With DFT-r2SCAN, we obtain for a neutral aluminum vacancy defect (VAl) in S phase (Al2CuMg) (32-atom supercell, elemental reference states) a formation energy E_f of 1.8 eV.
With DFT (LDA), we obtain for a neutral tellurium vacancy defect (VTe) (site 1 of 3) in Mo4S4SeTe3 (P3m1) (36-atom supercell, elemental reference states) (remark: doubtful: it includes the strain energy of another functional's geometry) a formation energy E_f of 2.0 eV.
Calculations on neutral hydrogen in an interstitial position (H_i) in HfSiO4 (hafnium silicate) (Cmmm) (24-atom supercell, elemental reference states) with PW91 (remark: doubtful: it includes the strain energy of another functional's geometry) yield a formation energy E_f of 1.0 eV.
Calculations on a neutral carbon vacancy defect (VC) in NbHfC2 (R-3m) (28-atom supercell, elemental reference states) with MACE-MPA-0 (machine-learned potential) yield a formation energy E_f of 0.8 eV.
With rev-vdW-DF2, we obtain for a neutral molybdenum vacancy defect (VMo) (site 3 of 3) in Mo3WS4Te4 (Pm) (24-atom supercell, elemental reference states) a formation energy E_f of 4.2 eV.
With PBE+D4, we obtain for a neutral calcium vacancy defect (VCa) in CaN2 (calcium diazenide) (I4/mmm) (24-atom simulation cell, N-rich chemical potentials) (remark: doubtful: it includes the strain energy of another functional's geometry) a formation energy E_f of 0.9 eV.
Calculations on a neutral H interstitial in Sn2S3Se (P3m1) (24-atom cell, from the pure elements) with r²SCAN+D3(BJ) (remark: doubtful: it includes the strain energy of another functional's geometry) yield a formation energy E_f of 0.8 eV.
With DFT-r2SCAN, we obtain for a neutral Ag vacancy in BaAg2O2 (I41/amd) (30-atom cell, from the pure elements) a formation energy E_f of 1.4 eV.
Calculations on a neutral germanium vacancy defect (VGe) in Si4C3Ge (P-43m) (64-atom supercell, elemental reference states) with PBE+D3 (remark: doubtful: it includes the strain energy of another functional's geometry) yield a formation energy E_f of 0.8 eV.
With DFT (LDA), we obtain for a neutral silicon vacancy defect (VSi) (site 1 of 2) in ordered Ge0.25Si0.75O2 (Cmmm) (24-atom supercell, elemental reference states) (remark: doubtful: it includes the strain energy of another functional's geometry) a formation energy E_f of 14.9 eV.
Calculations on a neutral Si-on-Au antisite in CoAuSi2 (Pmn21) (32-atom cell, from the pure elements) with PET-OMat-S (machine-learned potential) yield a formation energy E_f of 0.4 eV.
Calculations on a neutral tellurium vacancy defect (VTe) (6-fold site) in a sheet of ordered Sb2S1.5Te1.5 (20-atom supercell, elemental reference states) with r²SCAN+D3(BJ) (remark: doubtful: it includes the strain energy of another functional's geometry) yield a formation energy E_f of 1.2 eV.
Calculations on a neutral carbon vacancy defect (VC) (site 5 of 5) in 15R-silicon carbide (R3m) (70-atom simulation cell, Si-rich chemical potentials) with SevenNet-l3i5 (machine-learned potential) yield a formation energy E_f of 2.2 eV.
With DFT-PBEsol, we obtain for a neutral nickel vacancy defect (VNi) in Al4CuNiW2 (P4/mmm) (32-atom supercell, elemental reference states) a formation energy E_f of 1.9 eV.
Calculations on a neutral nitrogen vacancy defect (VN) in B1 indium nitride (32-atom simulation cell, In-rich chemical potentials) with MACE-MPA-0 (machine-learned potential) yield a formation energy E_f of 1.4 eV.
With DFT-PBEsol, we obtain for a neutral zirconium vacancy defect (VZr) (next to 3 C) in Al2Zr4CN (P-3m1) (32-atom supercell, elemental reference states) a formation energy E_f of 5.9 eV.